Task: estimate the DFT-HSE06 result for an Al-site vacancy complexed with an interstitial H atom in θ-aluminum oxide (C2/m, No. 12) (charge +1, spin 3/2, on the Al site with 4 O at a mean 1.77 Å, about Cs symmetry, nucleus: Al with 6 O at 1.84 to 1.96 Å, part of the defect, 3.49 Å from the atom with the most spin).
Answer: quadrupole coupling eQVzz/h of ²⁷Al -6.86 MHz, field-gradient asymmetry η 0.44, net spin on the atom (in its Voronoi cell) -0.020 electrons, net s spin on the atom (in its PAW sphere) -0.007 electrons, net p spin on the atom (in its PAW sphere) -0.011 electrons and net d spin on the atom (in its PAW sphere) -0.003 electrons

Q: What does r2SCAN on HSE06 geometries give for Sc on Al's site next to Zr on Al's site in wurtzite AlN (P63mc) (charge 0, spin 1/2, about C1 symmetry, nucleus: Al with 4 N at 1.88 to 1.89 Å, 5.31 Å from the atom with the most spin)?
A: The quadrupole coupling eQVzz/h of ²⁷Al is 1.61 MHz and the net spin on the atom (in its Voronoi cell) is 0.005 electrons.

Task: estimate the PBEsol on HSE06 geometries result for an Al atom occupying a Si lattice site complexed with a B atom occupying a Si lattice site in sinoite (disilicon dinitride oxide) (charge +1, spin 3/2, about C1 symmetry, nucleus: Al with 1 O at 1.67 Å and 3 N at 1.79 to 1.90 Å, part of the defect, 1.89 Å from the atom with the most spin).
Answer: quadrupole coupling eQVzz/h of ²⁷Al -8.86 MHz and net spin on the atom (in its Voronoi cell) -0.001 electrons